{"compound": "ordered Sr0.25Ca0.75Au", "space_group": "P4/mmm", "system": "neutral calcium vacancy (site 1 of 3), 32-atom cell, from the pure elements", "method": "r2SCAN+SOC", "remark": "doubtful: it includes the strain energy of another functional's geometry", "defect formation energy [eV]": 2.19}
{"compound": "Ca6Sn2O (calcium tin oxide)", "space_group": "P-3m1", "system": "neutral helium interstitial defect, 27-atom cell, from the pure elements", "method": "TPSS", "remark": "doubtful: it includes the strain energy of another functional's geometry", "defect formation energy [eV]": 1.66}
{"compound": "PtNiCuAl3", "space_group": "P3m1", "system": "neutral Pt vacancy, 36-atom cell, from the pure elements", "method": "r²SCAN", "defect formation energy [eV]": 2.41}
{"compound": "MnRh2In intermetallic", "space_group": "P4/mmm", "system": "neutral manganese-on-indium antisite defect, under -1% of biaxial strain in the (001) plane, 32-atom cell, from the pure elements", "method": "r²SCAN", "defect formation energy [eV]": 0.20}
{"compound": "Sr2GeO4 (strontium orthogermanate)", "space_group": "I4/mmm", "system": "neutral oxygen vacancy (next to 2 Ge), 35-atom cell, from the pure elements", "method": "GGA-PBEsol", "defect formation energy [eV]": 4.66}
{"compound": "ordered Cd0.5Hg0.25Zn0.25S", "space_group": "I-4", "system": "neutral zinc-on-mercury antisite defect, 32-atom cell, from the pure elements", "method": "r2SCAN+D4", "defect formation energy [eV]": -1.44}
{"compound": "K2TiS3 (potassium titanium sulfide)", "space_group": "C2/c", "system": "neutral titanium vacancy, 24-atom cell, from the pure elements", "method": "OFR2", "remark": "doubtful: it includes the strain energy of another functional's geometry", "defect formation energy [eV]": 6.20}
{"compound": "Pt4NiCuAl9 intermetallic", "space_group": "Cm", "system": "neutral platinum vacancy (site 1 of 4), 45-atom cell, from the pure elements", "method": "vdW-DF2", "remark": "doubtful: it includes the strain energy of another functional's geometry", "defect formation energy [eV]": 1.11}
{"compound": "SnPt3Se8 (tin platinum selenide)", "space_group": "P2/m", "system": "neutral platinum vacancy (site 2 of 3), 24-atom cell, from the pure elements", "method": "r2SCAN+D3(BJ)", "remark": "doubtful: the cell, or its vacuum, may be too small for this result", "defect formation energy [eV]": 3.68}
{"compound": "Ru2CoNi3Al6 intermetallic", "space_group": "P3m1", "system": "neutral aluminum-on-ruthenium antisite defect (next to 8 Al, 3 Ni and 3 Ru), 48-atom cell, from the pure elements", "method": "GGA-PBEsol", "defect formation energy [eV]": 0.90}
{"compound": "AcBeGeH", "space_group": "P3m1", "system": "neutral hydrogen vacancy, 36-atom cell, from the pure elements", "method": "GGA-PBEsol", "defect formation energy [eV]": 1.05}
{"compound": "Zr2TiGe2", "space_group": "P4/mbm", "system": "neutral Ti vacancy, 30-atom cell, from the pure elements", "method": "mBEEF", "remark": "doubtful: it includes the strain energy of another functional's geometry", "defect formation energy [eV]": 2.49}
{"compound": "Se6TaTe2W3", "space_group": "P-6m2", "system": "neutral tungsten vacancy (next to 6 Se), 36-atom cell, from the pure elements", "method": "LDA", "remark": "doubtful: it includes the strain energy of another functional's geometry", "defect formation energy [eV]": 4.63}
{"compound": "Cd2ZnTe3", "space_group": "Pm", "system": "neutral Te vacancy (site 4 of 6), 24-atom cell, from the pure elements", "method": "GGA-PBEsol", "defect formation energy [eV]": 2.58}
{"compound": "As2B2GaSb", "space_group": "Cm", "system": "neutral arsenic vacancy, 30-atom cell, from the pure elements", "method": "r2SCAN+SOC", "remark": "doubtful: it includes the strain energy of another functional's geometry", "defect formation energy [eV]": 0.46}
{"compound": "Zr12AgAl3 intermetallic", "space_group": "P4/mmm", "system": "neutral aluminum-on-zirconium antisite defect (site 5 of 5), 32-atom cell, from the pure elements", "method": "PET-OMat-S (machine-learned potential)", "defect formation energy [eV]": -0.03}